Calculated properties

DFT-HSE06 gives ordered Cd₀.₅Zn₀.₅Te (space group Pmm2, orthorhombic) (+2% biaxial strain in the (001) plane, other dimensions held) a lowest ω_opt(Γ) (< 0 if imaginary) of 30.56 cm⁻¹.
rev-vdW-DF2 gives alpha-oxygen a lowest ω_opt(Γ) (< 0 if imaginary) of 20.08 cm⁻¹.
DFT-r2SCAN predicts that In5NAs4 (space group R3m) has a lowest ω_opt(Γ) (< 0 if imaginary) of 31.20 cm⁻¹.
MACE-MPA-0 (machine-learned potential) gives strontium hafnate (SrHfO₃) (space group Cmcm, orthorhombic) a lowest ω_opt(Γ) (< 0 if imaginary) of 59.86 cm⁻¹.
DFT-PBEsol predicts that GaAl₄N₂As₃ (space group R3m, rhombohedral) (+0.75% biaxial strain in the (0001) plane) has a lowest ω_opt(Γ) (< 0 if imaginary) of 46.45 cm⁻¹.
PBEsol+D3(BJ) predicts that wurtzite zinc selenide (-3% biaxial strain in the (10-10) plane) has a lowest ω_opt(Γ) (< 0 if imaginary) of 41.17 cm⁻¹, a relative permittivity εr (electronic contribution, averaged over directions) of 7.191 and a long-wavelength index of refraction (isotropic average) of 2.682. Experiment gives unstrained ZnSe (F-43m) a refractive index of 2.4 (infrared). Experiment gives unstrained ZnSe (phase not stated) an electronic permittivity of 5.9 (optical dielectric constant).
DFT-PBEsol predicts that Cs₂AgTaSe₄ (space group Fddd, orthorhombic) (-1% uniaxial strain along [010]) has a lowest ω_opt(Γ) (< 0 if imaginary) of 14.16 cm⁻¹, a relative permittivity εr (electronic contribution, averaged over directions) of 4.605 and a long-wavelength index of refraction (isotropic average) of 2.146.
PET-OMat-S (machine-learned potential) predicts that AgNiCu2 (space group Pmm2) has a lowest ω_opt(Γ) (< 0 if imaginary) of 115.3 cm⁻¹.
DFT-PBEsol gives Ba4Cd2Sb3P (space group Cm) (on the lattice of Ba4Zn2Sb3P) a lowest ω_opt(Γ) (< 0 if imaginary) of 45.71 cm⁻¹.
DFT-PBEsol gives ZrVGe (space group I4/mmm, tetragonal) a lowest ω_opt(Γ) (< 0 if imaginary) of 127.5 cm⁻¹.
SevenNet-0 (machine-learned potential) predicts that K₂PtSe₂ (space group Cmc2₁, orthorhombic) has a lowest ω_opt(Γ) (< 0 if imaginary) of 21.27 cm⁻¹.
BEEF-vdW predicts that Mg₂Ga₂S₅ (space group P-3m1, trigonal) has a lowest ω_opt(Γ) (< 0 if imaginary) of 39.93 cm⁻¹.